Calculated properties

When FePtPd₃Ir₃ (#25) (in the FePtPd₃Ni₃ lattice) is calculated with PBEsol+DMFT, the largest lasting moment of a d shell in the paramagnet is 2.155 μB and the largest instantaneous moment of a d shell is 2.551 μB.
We ran r²SCAN on In3Ga3P2As4 (P3m1) and found that its volume is 25 Å³/atom.
We ran GGA-PBEsol on Cs₃SO₄F (#140) (remark: without LO-TO splitting) and found that its top optical phonon is 1049 cm-1.
We ran SCAN on NaLaIn₂I₆ (#146) (-3% strain applied along the [0001] axis) and found that its hole mass (harmonic mean over directions) is 1.508 m_e.